Calculated properties

Calculations on the (Mg_{Si}–Sn_{Si}) defect complex in α-quartz SiO2 in P3221, No. 154 (charge -1, spin 1/2, about C1 symmetry, nucleus: Si with 4 O at 1.60 to 1.63 Å, 3.37 Å from the atom with the most spin) with r2SCAN on HSE06 geometries (remark: HSE06, which gave the structure, may spread the hole too far) yield a net spin on the atom (in its Voronoi cell) of 0.003 electrons.